Simulation summary

Ti2NbMoFe2 (#12); BLYP; density of states within about 0.4 eV of the Fermi level 1.094 states/eV per atom
Ge2Te3 (P-31m); MS0; density of states within about 0.4 eV of the Fermi level 0.394 states/eV per atom
Sc3C2Sb (P63/mmc), Hf substituting for Sc (3-fold site), 1 in 18; PET-MAD-S 1.6 (machine-learned potential); substitution energy -0.90 eV
Al3BN2P2 (#156), (11-20) surface plane, 8.2 Å film; PBEsol; surface energy 0.67 J/m²
Sr3NbAl2O9 (#164), La_Sr defect (site 2 of 2), 11.1% La; HSE06; density of states within about 0.4 eV of the Fermi level 0.262 states/eV per atom
Ca2Zn3Ga4Si (#115), neutral V_Zn defect (5-fold site), 30-atom cell, from the pure elements; r2SCAN; formation energy 0.95 eV
CoNi2Al2, (10-11) surface slab, about 9 Å thick (on the ordered crystal's own axes), with Si for the outermost Al; PBEsol; density of states within about 0.2 eV of the Fermi level 0.872 states/eV per atom; spin polarisation near the Fermi level -19.87 %; largest spin moment on one atom 0.503 μB
PdSn6Bi2 (#157), neutral V_Bi defect, 27-atom cell; PBEsol; density of states within about 0.4 eV of the Fermi level 0.467 states/eV per atom
Ta2TiC3 (P-3m1), neutral C vacancy (site 3 of 4), 48-atom cell; HSE06; density of states within about 0.4 eV of the Fermi level 0.254 states/eV per atom
wurtzite-kesterite Cu2ZnSiS4, Sb_Si defect, 1 in 4; r2SCAN+D3(BJ) (remark: doubtful: it includes the strain energy of another functional's geometry); substitution energy 2.74 eV
SrCuGe (#198), (001) surface plane, 12.9 Å film; r2SCAN; density of states within about 0.2 eV of the Fermi level 0.529 states/eV per atom
Ta2Nb5 (#139), (110) surface plane, 11.6 Å film; HSE06; density of states within about 0.2 eV of the Fermi level 1.093 states/eV per atom